Mo(NH₃)I₃* → Mo(NH₂)I₃* + H* on the Mo/N-terminated β-Mo₂N(001) surface by rev-vdW-DF2 (remark: this method puts whole depositions too far uphill; close to its periodic image, so may depend on the cell's size; the program warned about an electronic state) => ΔE of reaction with adsorbates at infinite separation -1.42 eV
β-Si3N4(0001) with 6.0 NH2 and 6.0 NH per nm², reaction N-InMe2* + N2H4 → N-InMe(NHNH2)* + CH4 (co-reactant's ligand exchange; following N-H* + InMe3 → N-InMe2* + CH4; the grafted In is bonded to one N and two NH2 of the surface), 1.50 nm² cell by HSE06-D3(BJ)//r2SCAN+rVV10 with a ωB97M-V cluster correction (remark: r2SCAN+rVV10 missed its lab check on barriers; other bonds change too) => barrier height ΔE‡ referenced to the adsorbed reactant state 1.58 eV
cubic diamond (C), substitutional Hf atom, charge +1, spin 1/2, about Cs symmetry, nucleus: C with 4 C at 1.51 to 1.60 Å and 1 Hf at 2.27 Å, 1.53 Å from the atom with the most spin, mean of 2 alike by r2SCAN on HSE06 geometries (remark: in a test radical the isotropic part was over 25% off the all-electron value) => isotropic ¹³C hyperfine coupling constant -5.96 MHz, ¹³C anisotropic hyperfine parameter b (A∥ = a + 2b) 1.83 MHz
layered hexagonal (held flat) Al0.67Sc0.33N with Ca on 8.33% of the cation sites and Ti on 8.33% of the cation sites, stress-free, one quasi-random Al24Sc16Ti4Ca4N48 cell by DFT-LDA (remark: not checked against measurements) => unit-cell edge length a 3.475 Å, c lattice parameter 4.300 Å
interfacial Ge dangling bond (Si₂Ge back-bonds) at SiO₂ on unstrained Si₀.₅Ge₀.₅(001), 1.4 Å into the Si0.5Ge0.5 from interface 1, total charge 0, reaction: Ge• + H2O → Ge-OH + H by LC-ωPBE (remark: one path at one site in one model; the released atom ends up bonded, not free; not checked against measurements) => relative energy of the initial state (zero: separated neutral dangling bond and H₂O gas molecule) 0.20 eV, relative energy of the transition state (zero: separated neutral dangling bond and H₂O gas molecule) 1.93 eV, FS energy referenced to the separated reactants, neutral dangling bond and gas-phase H₂O 0.91 eV
baddeleyite-type HfO₂, In–Li complex (In_Hf–Liᵢ), charge -1, spin 1/2, about C1 symmetry, nucleus: In with 7 O at 2.14 to 2.42 Å and 1 Li at 2.42 Å, part of the defect, 4.95 Å from the atom with the most spin by r2SCAN on HSE06 geometries (remark: this charge is never the stable one; the isotropic part lacks core polarization) => A_iso(¹¹⁵In) 21.9 MHz, axial hyperfine parameter b for indium-115 (with A∥ = a + 2b) 0.07 MHz
α-In₂Se₃-type monolayer of In₂S₂Se (S-In-Se-In-S from the bottom), relaxed starting from the polar arrangement, bottom metal 4-fold, top metal 6-fold coordinated by DFT-LDA (remark: not checked against measurements; another form is lower than the polar one) => calculated electronic band gap 0.71 eV
hydrogen-terminated silicon (110) with one hydrogen atom on each outermost silicon atom, surface Si atom (bonded to H and 3 Si; 2.0 Å below the adsorbate-free surface's top heavy atom) beside intact adsorbed RuO4, adsorbate coverage of 0.80 per nm² by HSE06 ΔSCF on r2SCAN+rVV10 geometries (remark: its lab check passed, but had no case like this; at best metastable, as a reacted form is lower; a bond of the surface opens) => E_B(Si 2p3/2) (adsorbate-free surface E_vac = 0, calibrated to one experimental line) 104.25 eV, E_B(Si 2p3/2) − E_B(substrate Si 2p3/2) 0.29 eV
Ni3Al in Pm-3m, interstitial I, most stable site, I takes a site of Al and pushes that atom out, I next to 12 Ni, one Al atom moved from its own site to a site of Ni, host Ni displaced off the lattice sites by r2SCAN meta-GGA (remark: run without spin, though r2SCAN would give the crystal moments) => energy quantum of the softest of the three localised iodine vibrations with the host held fixed 18 meV, intermediate ħω of the three localized I modes in a rigid host lattice 19 meV, vibrational quantum hν of I in a rigid host (stiffest of three modes) 27 meV
clean GaSb (110) facet, reaction Bi(CH3)3(g) → Bi(CH3)2* + CH3* (dissociative adsorption; Bi(CH3)2 goes to the Sb atom and CH3 to the Ga atom) at two bonded surface atoms (bare Ga and bare Sb), in-plane supercell area 1.58 nm² by r2SCAN+rVV10 => transition-state Bader charge of the reacting Sb atom -0.42 e, transition-state Bader charge of the reacting Ga atom 0.51 e, transition-state Bader charge of the reacting Bi atom 1.09 e, transition-state Bader charge of the reacting C atom -0.44 e
single Pb adatom on monolayer MoTe₂ by rev-vdW-DF2 (remark: the same calculation in r2SCAN+rVV10 missed its lab check on barriers) => lowest hopping diffusion barrier 0.089 eV
reaction Ir(EtCp)(chd)* → Ir(cyclo[CH2CHCHCHCHCH])(EtCp)* + H* on Ir(211) precovered with 1.6 (EtCp) per nm², 1.82 nm² cell, chd: 1,3-cyclohexadiene by harmonic transition-state theory on rev-vdW-DF2 (remark: this method missed its lab check on clean surfaces' barriers; an adsorbate's ring lies on the surface, and has nearly left its metal; may be too fast, as any rise to the separated fragments isn't counted) => log10 of the forward rate constant in s⁻¹ at 200 °C 10.0, log10 of the forward rate constant in s⁻¹ at 300 °C 10.6, log10 of the forward rate constant in s⁻¹ at 400 °C 10.9
surface-hydroxylated bixbyite-structured In₂O₃(111) bearing 3.4 bridge-bonded OH per nm², O atom (in C9H21O3Ti; bonded to C and Ti) of the adsorbed product of the step O-H* + Ti(OiPr)4 → O-Ti(OiPr)3* + iPrOH, adsorbate coverage of 0.56 per nm² by HSE06 ΔSCF on r2SCAN+rVV10 geometries (remark: not checked against measurements; the product may have lower forms) => oxygen 1s core-level binding-energy shift relative to O bonded to C and Ti in gaseous Ti(OiPr)4 -0.25 eV
decomposition of chemisorbed or physisorbed CH₂C(CH)N to surface-bound CHC(CH)N and H on Co/Si-terminated CoSi₂(110) by rev-vdW-DF2 (remark: not checked against measurements) => ΔE of reaction with adsorbates at infinite separation 0.32 eV
gaseous Al(OAc)2, name: bis(acetato)aluminium by G0W0@ωB97X-D3(BJ)//ωB97X-D3(BJ) (remark: not checked against measurements) => binding energy of occupied level 1, counted from the highest, with levels of like energy grouped 7.3 eV, binding energy of occupied level 2, counted from the highest, with levels of like energy grouped 11.8 eV, binding energy of occupied level 3, counted from the highest, with levels of like energy grouped 11.9 eV, binding energy of occupied level 4, counted from the highest, with levels of like energy grouped 12.4 eV, binding energy of occupied level 5, counted from the highest, with levels of like energy grouped 13.8 eV, binding energy of occupied level 6, counted from the highest, with levels of like energy grouped 14.4 eV
SiO₂(101) (α-cristobalite, 4.9 single silanols/nm²), band of the O-H stretch of weakly hydrogen-bonded OH bonded to Hf and Si (one mode per cell) at the reacting site after the step Al-O-H* + HfCl4 → Al-O-HfCl3* + HCl (earlier: AlMe3 monomer binds at O-H and loses Me as CH4, then H2O replaces the grafted group's Me with OH, releasing CH4 (twice)), 1.6 nm² per periodic cell by rev-vdW-DF2 (remark: not checked against measurements; the product may have lower forms) => per-cell infrared absorption intensity for light polarized normal to the surface 1.0 km/mol